Computed values

We ran evGW0 on PdBrF (P3m1) and found that its theoretical E_gap is 2.39 eV.
When P3-type NaCoO2 is calculated with r2SCAN+U, the theoretical E_gap is 2.75 eV.
When Sr2Mg (I4/mmm) is calculated with PBE, the theoretical E_gap is 0.00 eV.
When In3AlAs2Te3 (Cm) is calculated with HSE06, the theoretical E_gap is 0.62 eV.
When Zn(NH3)CN2 (Fdd2) is calculated with G0W0 with spin-orbit coupling, the theoretical E_gap is 5.70 eV.
When LiBaAlSb2 (I-4m2) is calculated with r2SCAN, the theoretical E_gap is 0.65 eV.
We ran r2SCAN on Ca2Al3O6 (I-43m) and found that its theoretical E_gap is 1.43 eV.
We ran r2SCAN on W2O3N2 (P2/c) and found that its theoretical E_gap is 1.25 eV.
When RbB2F7 (Cm) is calculated with HSE06, the theoretical E_gap is 10.37 eV.
When Pb2Pt3O8 (R-3m) is calculated with r2SCAN, the theoretical E_gap is 0.75 eV.
When MgZn2TeO6 (R3) is calculated with HSE06, the theoretical E_gap is 3.75 eV.
We ran HSE06 on SmMnSbO (P4/nmm) (remark: 4f levels left out) and found that its theoretical E_gap is 1.01 eV.
When NaLiHg2As2 (P-3m1) is calculated with HSE06, the theoretical E_gap is 0.00 eV.
We ran r2SCAN+U on RaAgCoF6 (F-43m) and found that its theoretical E_gap is 3.57 eV.
When RbSrBiO3 (P3) is calculated with DD-r2SCANH with spin-orbit coupling, the theoretical E_gap is 5.20 eV.
When Yb4Sb2S (I-42d) is calculated with HSE06, the theoretical E_gap is 0.96 eV.